Computed values

formula & system & theory & remark & result \\
\hline
amorphous InGaZnO4 & O atom (of a hydroxyl; neighbours Ga at 1.87 Å (which has 5 O), In at 2.09 Å (6 O); H at 0.995 Å; 1.0 Å from the defect) at an O vacancy holding two H (charge +2; as one H on metal and a hydroxyl; the missing O was bonded to 2 In, 1 Ga and 1 Zn; nearest metals In at 2.0 Å, Zn at 2.1 Å, Ga at 2.3 Å, In at 2.8 Å and Zn at 3.2 Å) & LAK on r²SCAN geometries & such values missed their lab check; a learned potential made the glass & ¹⁷O QCC (C_Q) 5.91 MHz; η (EFG) 0.76 \\
non-crystalline In-Zn oxide of metal composition In:Zn = 1:3 & O atom (bonded to 1 In and 2 Zn at 1.87 to 2.01 Å), pristine structure from quench run 1 & r2SCAN & such values missed their lab check; a learned potential made the glass & ¹⁷O QCC (C_Q) 5.16 MHz; η (EFG) 0.59 \\
amorphous indium gallium zinc oxide with an atomic ratio of In:Ga:Zn = 10:1:1 & O atom (bonded to 3 In; 3.59 Å from the defect) at an O vacancy (charge +2; the missing O was bonded to 3 In and 1 Zn; nearest metals Zn at 2.1 Å, In at 2.2 Å, In at 2.3 Å, In at 2.3 Å and Ga at 3.4 Å) & HSE06 on r²SCAN geometries & such values missed their lab check; a learned potential made the glass & ¹⁷O QCC (C_Q) 5.02 MHz \\
amorphous indium gallium zinc oxide with an atomic ratio of In:Ga:Zn = 1:3:6 & O atom (bonded to 1 Ga and 3 Zn; 3.61 Å from the defect) at an O vacancy (charge 0; the missing O was bonded to 1 Ga and 3 Zn; nearest metals Zn at 2.1 Å, Zn at 2.1 Å, Zn at 2.5 Å, Ga at 2.6 Å and Ga at 3.1 Å) & HSE06 on r²SCAN geometries & such values missed their lab check; a learned potential made the glass & ¹⁷O QCC (C_Q) 2.93 MHz \\
amorphous indium gallium zinc oxide with an atomic ratio of In:Ga:Zn = 1:3:2 & O atom (neighbours Ga at 1.89 Å (which has 4 O), Zn at 1.97 Å (4 O), Ga at 2.01 Å (5 O), In at 2.23 Å (5 O); 3.13 Å from the defect) at an O vacancy (charge +2; the missing O was bonded to 2 In and 1 Zn; nearest metals In at 2.2 Å, In at 2.5 Å, Zn at 2.7 Å, Ga at 3.4 Å and Ga at 3.5 Å) & HSE06 on r²SCAN geometries & such values missed their lab check; a learned potential made the glass; includes a lasting rearrangement of the glass & ¹⁷O QCC (C_Q) -1.90 MHz; η (EFG) 0.68 \\
amorphous indium gallium zinc oxide with an atomic ratio of In:Ga:Zn = 5:1:6 & O atom (bonded to 3 In and 1 Zn; 3.31 Å from the defect) at interstitial H (charge +1; as a hydroxyl; nearest metals Zn at 2.3 Å, In at 2.4 Å, In at 2.5 Å, Zn at 2.6 Å and In at 3.0 Å) & r2SCAN & such values missed their lab check; a learned potential made the glass & ¹⁷O QCC (C_Q) -3.59 MHz; η (EFG) 0.71 \\
amorphous indium gallium zinc oxide with an atomic ratio of In:Ga:Zn = 2:2:1 & O atom (bonded to 2 Ga and 1 Zn; 2.77 Å from the defect) at interstitial H (charge -1; as H on metal; nearest metals Ga at 1.6 Å, In at 1.9 Å, Ga at 2.7 Å, Zn at 3.1 Å and Ga at 3.2 Å) & HSE06 on r²SCAN geometries & such values missed their lab check; a learned potential made the glass; usually not the lowest form at this charge & ¹⁷O QCC (C_Q) 5.63 MHz \\
amorphous indium gallium zinc oxide with an atomic ratio of In:Ga:Zn = 2:1:1 & O atom (bonded to 3 In; 3.97 Å from the defect) at an O vacancy holding two H (charge +2; as one H on metal and a hydroxyl; the missing O was bonded to 1 In, 1 Ga and 2 Zn; nearest metals In at 1.8 Å, Zn at 2.0 Å, Zn at 2.2 Å, Ga at 2.4 Å and Zn at 3.6 Å) & r2SCAN & such values missed their lab check; a learned potential made the glass & ¹⁷O QCC (C_Q) 5.19 MHz; η (EFG) 0.44 \\
non-crystalline In-Zn oxide of metal composition In:Zn = 1:1 & O atom (bonded to 1 In and 3 Zn; 3.58 Å from the defect) at an O vacancy (charge +2; the missing O was bonded to 2 In and 2 Zn; nearest metals Zn at 2.3 Å, In at 2.5 Å, In at 2.7 Å, Zn at 3.1 Å and Zn at 3.2 Å) & LAK on r²SCAN geometries & such values missed their lab check; a learned potential made the glass & ¹⁷O QCC (C_Q) -1.43 MHz \\
amorphous indium gallium zinc oxide with an atomic ratio of In:Ga:Zn = 3:1:1 & O atom (neighbours Ga at 1.80 Å (which has 4 O), Zn at 1.94 Å (4 O), In at 2.12 Å (5 O); 2.45 Å from the defect) at interstitial H (charge -1; as H on metal; nearest metals Ga at 1.6 Å, Ga at 2.1 Å, Ga at 3.1 Å, In at 3.2 Å and In at 3.2 Å) & LAK on r²SCAN geometries & such values missed their lab check; a learned potential made the glass; usually not the lowest form at this charge & ¹⁷O QCC (C_Q) 3.96 MHz; η (EFG) 0.59 \\
amorphous indium gallium zinc oxide with an atomic ratio of In:Ga:Zn = 2:1:2 & O atom (neighbours Ga at 1.85 Å (which has 4 O), Ga at 1.87 Å (4 O), Zn at 2.09 Å (3 O); 3.16 Å from the defect) at an O vacancy (charge 0; the missing O was bonded to 1 In, 1 Ga and 2 Zn; nearest metals Zn at 1.6 Å, Ga at 1.8 Å, Zn at 1.8 Å, In at 2.9 Å and Zn at 3.4 Å) & LAK on r²SCAN geometries & such values missed their lab check; a learned potential made the glass & ¹⁷O QCC (C_Q) 4.85 MHz; η (EFG) 0.19 \\
amorphous In-Ga-Zn oxide (In:Ga:Zn = 2:3:1) & O atom (bonded to 1 In, 1 Ga and 1 Zn; 2.93 Å from the defect) at interstitial H (charge +1; as a hydroxyl; nearest metals Ga at 2.4 Å, In at 2.6 Å, In at 2.9 Å, Zn at 3.0 Å and Ga at 3.1 Å) & LAK on r²SCAN geometries & such values missed their lab check; a learned potential made the glass; includes a lasting rearrangement of the glass & ¹⁷O QCC (C_Q) 5.14 MHz \\
non-crystalline In-Ga oxide of metal composition In:Ga = 3:1 & O atom (bonded to 2 In and 1 Ga; 2.58 Å from the defect) at an O vacancy holding two H (charge +2; as one H on metal and a hydroxyl; the missing O was bonded to 2 In and 2 Ga; nearest metals Ga at 2.0 Å, In at 2.2 Å, Ga at 2.2 Å, In at 2.7 Å and Ga at 3.4 Å) & LAK on r²SCAN geometries & such values missed their lab check; a learned potential made the glass & ¹⁷O QCC (C_Q) 5.02 MHz \\
non-crystalline Ga-Zn oxide of metal composition Ga:Zn = 1:5 & O atom (bonded to 1 Ga and 3 Zn; 2.95 Å from the defect) at an O vacancy (charge 0; the missing O was bonded to 2 Ga and 1 Zn; nearest metals Ga at 1.4 Å, Ga at 1.6 Å, Zn at 1.7 Å, Zn at 3.3 Å and Zn at 3.4 Å) & r2SCAN & such values missed their lab check; a learned potential made the glass & ¹⁷O QCC (C_Q) -3.21 MHz; η (EFG) 0.60 \\
amorphous In-Ga oxide (In:Ga = 1:2) & O atom (bonded to 2 In and 2 Ga; 3.51 Å from the defect) at interstitial H (charge -1; as a hydroxyl; nearest metals Ga at 2.5 Å, In at 2.6 Å, Ga at 2.6 Å, In at 2.8 Å and Ga at 2.9 Å) & LAK on r²SCAN geometries & such values missed their lab check; a learned potential made the glass; metals trap two of the electrons, and in HSE06 such forms are almost never as stable as charge +1; includes a lasting rearrangement of the glass & ¹⁷O QCC (C_Q) -3.54 MHz \\
amorphous In2O3 & O atom (bonded to 4 In; 3.25 Å from the defect) at an O vacancy (charge +2; the missing O was bonded to 3 In; nearest metals In at 2.5 Å, In at 2.7 Å, In at 2.8 Å, In at 2.9 Å and In at 3.6 Å) & HSE06 on r²SCAN geometries & such values missed their lab check; a learned potential made the glass & ¹⁷O QCC (C_Q) 4.59 MHz \\
non-crystalline In-Zn oxide of metal composition In:Zn = 1:5 & O atom (bonded to 2 In and 2 Zn; 3.08 Å from the defect) at an O vacancy (charge 0; the missing O was bonded to 4 Zn; nearest metals Zn at 1.5 Å, Zn at 1.8 Å, Zn at 2.0 Å, Zn at 2.4 Å and Zn at 3.2 Å) & LAK on r²SCAN geometries & such values missed their lab check; a learned potential made the glass; the sign means little, as η is near 1 & ¹⁷O QCC (C_Q) -2.54 MHz \\